Calculated properties

the reaction MoOBr* → MoBr* + O* on Mo(110) by RPBE//rev-vdW-DF2 (remark: this method puts whole depositions too far uphill) → ΔE of reaction with adsorbates at infinite separation -0.11 eV
bare Cu(111), reaction [C5H7O2]* + Ta(NMe2)5 → NMe2* + [C5H7O2]Ta(NMe2)4* (Ta(NMe2)5 = pentakis(dimethylamido)tantalum) at a full inhibitor layer of acetylacetone (enol) (bound by Hacac → C5H7O2* + ½ H2; 2.7 per nm²), 1.48 nm² cell by r²SCAN+rVV10 (remark: not checked against measurements; a product has no bond to the surface, and might desorb) → ΔE_rxn (separated reactants → adsorbed products) -1.26 eV
dissociation of adsorbed cyclo[CCCH2CH2CCHCHCH2] into cyclo[CCCH2CHCCHCHCH2]* and H* on Rh(211) by rev-vdW-DF2 (remark: not checked against measurements) → ΔE of reaction with adsorbates at infinite separation -0.13 eV
methylated amorphous SiO2 (a model of SiOCH), with 2.8 Si-CH3 and 1.4 OH per nm², reaction O-H* + Ru(cymene)(chd) → O-Ru(chd)(cymene·H)* (Ru(cymene)(chd) = (1,3-cyclohexadiene)(p-cymene)ruthenium) at a full inhibitor layer of bis(dimethylamino)dimethylsilane (bound by SiMe2(NMe2)2 + H* → SiC4H12N* + C2H7N; 0.7 per nm²), 1.45 nm² cell by r²SCAN+rVV10 (remark: not checked against measurements; one patch of a glass that a learned potential made; the slab may have a lower form) → ΔE_rxn (separated reactants → adsorbed products) 0.23 eV
amorphous SiO2 network averaging 1/6 OH group per Si atom (model stoichiometry Si36O75H6), reaction Si-O + NH3 → Si-NH2 + H-O of one molecule with one Si-O bond, breaking one 1.63 Å bond, chosen for its low saddle-point energy, between an attacked Si with 4 O ligands and a leaving O linking 2 Si at an angle of 138° by r²SCAN+rVV10 (remark: this method missed its lab check on reaction energies; the glass is a bond-switching model) → energy of reaction from the separated gas molecule and glass, negative when energetically favored 0.00 eV
surface reaction SiH2F(a) → SiHF(a) + H(a) on the Si termination of hexagonal MoSi2(10-11) by rev-vdW-DF2 (remark: not checked against measurements; the surface itself rearranges; a pose with a barely broken bond is lower) → ΔE of reaction with adsorbates at infinite separation -0.54 eV
amorphous Si3N4 film surface with NH2 and NH site densities of 4.3 and 4.3 nm⁻², respectively, reaction iPrOH → OiPr* + H* (by O-H scission, opening one of the surface's Si-N bonds; iPrOH = isopropanol), 1.16 nm² surface unit cell by rev-vdW-DF2//r²SCAN+rVV10 (remark: not checked against measurements; its edge-sharing tetrahedra may be unusually reactive; one patch of a glass that a learned potential made; the slab has a lower form) → ΔE_rxn (separated reactants → adsorbed products) -1.02 eV
reaction SiCl2OC(CH3)(CHC(CH3)(O))* → acac* + SiCl2* on Ni/Si-terminated NiSi(010) (axes b < a < c), acac: acetylacetonate by RPBE//rev-vdW-DF2 (remark: not checked against measurements) → ΔE of reaction with adsorbates at infinite separation -0.43 eV